Calculated properties

With DFT-r2SCAN, we obtain for CaNi4Si2 [P42/mnm, #136] an interband imaginary permittivity ε″ at 0.5 eV of 72, an interband imaginary permittivity ε″ at 0.75 eV of 37, an interband imaginary permittivity ε″ at 1 eV of 28, an interband imaginary permittivity ε″ at 1.25 eV of 33, an interband imaginary permittivity ε″ at 1.5 eV of 31 and an interband imaginary permittivity ε″ at 2 eV of 18. Calculations on Y2V2Si2C [C2/m, #12] with DFT-r2SCAN yield a 46 component of the elastic stiffness tensor in Voigt notation of 8.3 GPa. Calculations on Pd6AlSn2 [P-62m, #189] with DFT-r2SCAN yield a Fermi-level DOS projected onto Pd 4d orbitals (per eV per Pd atom) of 0.20, a Fermi-level DOS projected onto Al 3p orbitals (per eV per Al atom) of 0.31, a Fermi-level DOS projected onto Sn 5s orbitals (per eV per Sn atom) of 0.084 and a Fermi-level DOS projected onto Sn 5p orbitals (per eV per Sn atom) of 0.40. Calculations on K2FeP2O7 [P-421m] with r²SCAN+U yield a number of electrons in occupied 2p states per O atom of 5.1 and an occupied O 2p band centre relative to the VBM of -4.29 eV. With DFT-r2SCAN, we obtain for BaAl(BO3)F2 [P-62c] a shear modulus of 43.0 GPa, a Young's modulus of 109 GPa, a Poisson ratio of 0.27, a theoretical density of 4.47 g/cm^3, a hydrostatic bulk modulus of 74.7 GPa and a universal anisotropic index of 0.23. With DFT-r2SCAN, we obtain for Ag4SbSe5 [I4/m, #87] an electronic DOS at the Fermi energy of 0.49 per eV per atom. Calculations on TlSrMn2Br8 [P-3] with r²SCAN+U+rVV10 yield a local magnetic moment on Mn of 4.27 Bohr magnetons. With DFT-r2SCAN, we obtain for MnSn [P6/mmm, #191] a bare Drude plasma energy of 2.49 eV, a lowest plasmon energy of 15.20 eV, a localised surface plasmon Q factor (−ε1/ε2) for 633 nm light of 0.04, an absorptance averaged over the solar spectrum in the opaque limit of 42 %, a fraction of daylight transmitted by a 10-nm-thick film of 24 % and an average interband contribution to Im(ε) in the 800–2500 nm range of 41.